TASK gives V_Ga near the interface of pseudomorphic Al0.25Ga0.75N on GaN(0001) (3.6 Å into the GaN from interface 1 (Ga-face (0001) GaN against Al0.25Ga0.75N), site bonded to 4 N) (remark: one site in one model; the same calculation in HSE06 missed its lab check) an effective U for charge state -1 of 0.42 eV and an effective U for charge state -2 of 0.43 eV.
PBEsol on HSE06 geometries predicts that Al on Zr's site next to a vacancy of O in monoclinic ZrO2 in P21/c (charge +2, spin 1/2, on the O site with 3 Zr at a mean 2.09 Å, about C1 symmetry, nucleus: Zr with 7 O at 2.04 to 2.30 Å, 4.35 Å from the atom with the most spin) (remark: the isotropic part lacks core polarization) has a b(⁹¹Zr) (axial hf coupling, A∥ = a + 2b) of -2.85 MHz.
r²SCAN on HSE06 geometries predicts that the Ga_Mg defect in B1 MgO (charge 0, spin 1/2, about Oh symmetry, nucleus: Ga with 6 O at 2.16 to 2.19 Å, part of the defect and with the most spin) (remark: this charge is never the stable one) has a ⁶⁹Ga quadrupolar coupling constant CQ of 0.00 MHz and a Voronoi atomic spin population ρ of 0.375 electrons.
DFT (r2SCAN) predicts that a Zn atom (bonded to 4 O; 3.71 Å from the defect) at an O vacancy holding two H (charge +2; as one H on metal and a hydroxyl; the missing O was bonded to 3 In; nearest metals In at 1.9 Å, In at 2.3 Å, In at 2.7 Å, Zn at 3.3 Å and Zn at 3.4 Å) in amorphous In-Zn oxide (In:Zn = 1:1) (remark: such values missed their lab check; a learned potential made the glass; includes a lasting rearrangement of the glass) has a ⁶⁷Zn C_Q of 40.1 MHz and an electric-field-gradient (EFG) asymmetry η of 0.61.